Simulation summary

## rhombohedral MoLiO2 [R-3m], neutral Mo monovacancy (VMo)
r²SCAN+U with the RPA's correction results
RPA-corrected molybdenum vacancy formation energy: -0.17 eV